Calculated properties

1. BaSrHfNbO6 in F-43m: DFT (PBEsol) DOS within ~0.2 eV of E_F 0.216 states/eV per atom
2. MoZrN2 in R-3m, no. 166: r2SCAN meta-GGA DOS within ~0.2 eV of E_F 0.511 states/eV per atom, mean carrier speed at the Fermi energy 4.873 10⁵ m/s
3. W2MoSi6 in C2/m, +1.5% uniaxial strain along [100], other dimensions held: rev-vdW-DF2 DOS within ~0.2 eV of E_F 0.101 states/eV per atom
4. NiAs-type NiBi in P63/mmc, -0.8% biaxial strain in the (11-20) plane: DFT (PBEsol) DOS within ~0.2 eV of E_F 0.626 states/eV per atom, strain energy per atom 1.140 meV per atom, direction-averaged in-plane stress σ_ip (positive for tension) -1.216 GPa
5. PtIr in Pm-3m, no. 221: revTPSS DOS within ~0.2 eV of E_F 1.480 states/eV per atom, mean carrier speed at the Fermi energy 3.682 10⁵ m/s, relative total energy (Cmmm phase taken as zero) 179.2 meV per atom
6. Ag2FBr in Amm2, at 8 GPa: PBE+D3(BJ) DOS within ~0.2 eV of E_F 0.039 states/eV per atom
7. CrMg2O4 in I4/mmm, no. 139: DFT (PBE) DOS within ~0.2 eV of E_F 0.434 states/eV per atom, spin polarisation near the Fermi level 96.16 %, highest spin moment of any atom 1.493 Bohr magnetons
8. A15 V3Ge, uniaxially strained by +3% along [111]: TPSS DOS within ~0.2 eV of E_F 1.425 states/eV per atom
9. VTi2WSi4 in Pmm2, no. 25: r2SCAN meta-GGA DOS within ~0.2 eV of E_F 0.439 states/eV per atom
10. ordered Ge0.25Si0.75C in Cm, no. 8, ε_biax = +1% in the (001) plane: DFT (PBEsol) DOS within ~0.2 eV of E_F 0.157 states/eV per atom
11. RuCo2PdGe2 in P-6m2, no. 187, P = 5 GPa: DFT (PBE) (remark: doubtful) DOS within ~0.2 eV of E_F 1.166 states/eV per atom
12. PdIrSi4 in R-3m, no. 166, P = 2 GPa: r2SCAN+rVV10 DOS within ~0.2 eV of E_F 0.183 states/eV per atom
13. Cu3PSb in P3m1, at 2 GPa: DFT (PBE) DOS within ~0.2 eV of E_F 0.546 states/eV per atom
14. MoWN2 in P4/mmm, on the lattice of ZrWN2: DFT (PBE) DOS within ~0.2 eV of E_F 0.767 states/eV per atom, mean carrier speed at the Fermi energy 5.063 10⁵ m/s
15. RuScP in P-62m, no. 189: DFT (PBE) DOS within ~0.2 eV of E_F 0.330 states/eV per atom
16. NbHfPb2O6 in Pmm2, no. 25: DFT (PBEsol) DOS within ~0.2 eV of E_F 0.346 states/eV per atom
17. WTaSSe3 in P3m1, no. 156, ε_biax = -0.75% in the (0001) plane: optB88-vdW DOS within ~0.2 eV of E_F 0.435 states/eV per atom, strain energy per atom 1.708 meV per atom, direction-averaged in-plane stress σ_ip (positive for tension) -1.721 GPa
18. ordered W0.25Mo0.75 in P2/m, no. 10, ε_biax = -1.5% in the (001) plane: DFT (PBE) DOS within ~0.2 eV of E_F 0.585 states/eV per atom
19. CoMnSr2O6 in Fm-3m, no. 225, -2.4% uniaxial deformation along [110], cell otherwise fixed: DFT (PBE) DOS within ~0.2 eV of E_F 0.747 states/eV per atom, spin polarisation near the Fermi level -11.41 %, highest spin moment of any atom 2.707 Bohr magnetons, strain energy per atom 6.185 meV per atom, uniaxial stress (tension positive) -6.778 GPa
20. Hf4SeS3Te4, 2D slab, both in-plane lattice constants changed by -2%: DFT (PBE) DOS within ~0.2 eV of E_F 0.245 states/eV per atom
21. MoP in P-6m2, no. 187, uniaxially strained by +1.6% along [0001]: optB88-vdW DOS within ~0.2 eV of E_F 0.404 states/eV per atom, mean carrier speed at the Fermi energy 6.032 10⁵ m/s, strain energy per atom 4.548 meV per atom, uniaxial stress (tension positive) 5.929 GPa
22. Mo2W in P-3m1, no. 164, (0001)-plane biaxial strain: +3.6%, cell clamped out of plane: DFT-LDA DOS within ~0.2 eV of E_F 0.618 states/eV per atom, mean carrier speed at the Fermi energy 6.755 10⁵ m/s
23. CuCoNb in Imma, no. 74, ε_biax = +1.6% in the (001) plane: r2SCAN meta-GGA DOS within ~0.2 eV of E_F 1.029 states/eV per atom, spin polarisation near the Fermi level 0.22 %, highest spin moment of any atom 1.428 Bohr magnetons
24. In2Ti3Zr3C2 in Pmmm, no. 47: DFT (PBE) DOS within ~0.2 eV of E_F 0.750 states/eV per atom, E − E(P-4m2 ordering) -27.08 meV per atom
25. SnNb3 in Pm-3m, no. 221, +2.4% shear deformation between [001] and [110]: DFT (PBE) DOS within ~0.2 eV of E_F 1.036 states/eV per atom, strain energy per atom 2.375 meV per atom, shear stress component 1.680 GPa
26. AlHgSc6C2 in P4/mmm, no. 123, ε_biax = -0.75% in the (001) plane: LDA (VWN) DOS within ~0.2 eV of E_F 0.732 states/eV per atom
27. Bi3Ag2 in P-3m1, no. 164: PBE+D3(BJ) DOS within ~0.2 eV of E_F 0.427 states/eV per atom, arithmetic mean of the Voigt and Reuss shear moduli 9.14 GPa, Young's modulus (Voigt–Reuss–Hill average) 26.13 GPa, elastic stiffness constant C11 73.86 GPa, elastic stiffness constant C12 58.92 GPa, elastic stiffness constant C13 55.21 GPa
28. MnCo2Fe3 in P4/mmm, no. 123: optB88-vdW DOS within ~0.2 eV of E_F 1.058 states/eV per atom, spin polarisation near the Fermi level -6.52 %, highest spin moment of any atom 2.661 Bohr magnetons
29. ZrHfCN in R3m, no. 160, ε_biax = -1.6% in the (0001) plane: DFT (PBE) DOS within ~0.2 eV of E_F 0.237 states/eV per atom, mean carrier speed at the Fermi energy 8.648 10⁵ m/s
30. LuNbSe4, sheet, +1.5% uniaxial strain in its plane, at right angles to a shortest lattice vector: DFT (PBE) DOS within ~0.2 eV of E_F 0.153 states/eV per atom, strain energy per atom 1.456 meV per atom, uniaxial membrane stress (negative in compression) 0.782 N/m
31. PdRu in P4/mmm, no. 123: DFT (PBEsol) DOS within ~0.2 eV of E_F 1.563 states/eV per atom, mean carrier speed at the Fermi energy 3.746 10⁵ m/s
32. CuCo2 in P-3m1, no. 164, ε_biax = -1.5% in the (0001) plane: DFT (PBEsol) DOS within ~0.2 eV of E_F 0.765 states/eV per atom, mean carrier speed at the Fermi energy 3.652 10⁵ m/s, spin polarisation near the Fermi level -56.19 %, highest spin moment of any atom 1.547 Bohr magnetons, strain energy per atom 7.501 meV per atom, direction-averaged in-plane stress σ_ip (positive for tension) -7.537 GPa